Computed values

formula	symmetry	case	functional	result
Mn$_4$Co$_5$Pd	No. 123	-	r2SCAN	density of states within about 0.4 eV of the Fermi level 0.833 states/eV per atom; spin polarisation near the Fermi level 12.47 %; largest spin moment on one atom 3.316 μB
La$_2$ScIr$_4$Ga$_3$	No. 21	Ru$_\text{Ir}$ center (site 3 of 3), 1/12 substitution	PBEsol	density of states within about 0.4 eV of the Fermi level 0.569 states/eV per atom
In$_2$GaP$_2$As	No. 164	V$_\text{In}^{0}$ center, 24-atom simulation cell	HSE06	density of states within about 0.4 eV of the Fermi level 0.373 states/eV per atom
Ba$_8$AuAg$_3$	No. 166	V$_\text{Ag}^{0}$ center, 24-atom simulation cell	mBEEF	density of states within about 0.4 eV of the Fermi level 1.110 states/eV per atom
gamma-Cu$_9$Al$_4$	-	V$_\text{Cu}^{0}$ center (site 4 of 6), 52-atom simulation cell	r2SCAN	density of states within about 0.4 eV of the Fermi level 0.202 states/eV per atom
Ta3NbW4	Pmmm	-	r2SCAN	density of states within about 0.4 eV of the Fermi level 0.739 states/eV per atom
ZrNbGe$_2$Sb$_2$	No. 99	Nb$_\text{Zr}^{0}$ center, 24-atom simulation cell	PBEsol	density of states within about 0.4 eV of the Fermi level 0.302 states/eV per atom
Hf$_6$PdCu	No. 12	-	r2SCAN+rVV10	density of states within about 0.4 eV of the Fermi level 0.840 states/eV per atom